Calculated properties

Calculations on a Zn atom (neighbours O at 1.92, 1.94 and 2.00 Å; H at 1.62 Å; nearest metal Ga at 2.98 Å; 1.62 Å from the defect) at interstitial H (charge -1; as H on metal; nearest metals Zn at 1.6 Å, In at 1.8 Å, Ga at 2.5 Å, Zn at 3.0 Å and In at 3.2 Å) in amorphous InGaZnO4 quenched at 270 K/ps with HSE06 on r2SCAN geometries (remark: such values missed their lab check; a learned potential made the glass; usually not the lowest form at this charge) yield a ⁶⁷Zn quadrupolar coupling constant C_Q of 11.4 MHz and a η_Q of 0.63.